DFT results

Al2YLaO6 in P4/mmm, No. 123 (superlattice with 1/1 periodicity) was studied in DSH, where its median energy of the optical transitions equals 11.65 eV. Within HSE06, ZnMgSr2P2F2 in P2_1/m, No. 11 (superlattice with 2/2 periodicity) is found to have a median energy of the optical transitions of 5.561 eV. Within WC, CdScCsS3 in Cmcm, No. 63 is found to have a median energy of the optical transitions of 5.068 eV. Cd4S2SeTe in I-4, No. 82 was studied in r2SCAN, where its median energy of the optical transitions equals 5.348 eV. post-perovskite MgGeO3 in Cmcm was studied in PBEsol, where its median energy of the optical transitions equals 10.25 eV. Within r2SCAN, AuAgO2 in P2/m, No. 10 (superlattice with 1/1 periodicity) is found to have a median energy of the optical transitions of 1.701 eV. AgTlS in P4/nmm, No. 129 was studied in HSE06+BSE, where its median energy of the optical transitions equals 3.484 eV. Within r²SCAN+D3(BJ), GeSeS in Pmmn, No. 59 (superlattice with 4/4 periodicity) is found to have a median energy of the optical transitions of 5.587 eV.